Ta-Mo-Cu-Al compound TaMo2Cu2Al6 (space group Cm), +1.6% biaxial strain in the (001) plane by PBE => mean atomic volume 15.3 Å^3/atom
PbGeAs2 (space group R3m) by LDA => mean atomic volume 28.7 Å^3/atom